We ran r²SCAN on magnesium cobalt fluoride (Mg₃CoF₈) [C2/m] and found that its average distance between Mg and its 6 nearest neighbours is 1.984 Å.